Calculated properties

We ran revTPSS on orthorhombic Al4P2AsSb (space group Pmm2) and found that its atomic volume is 23.2 Å³ per atom.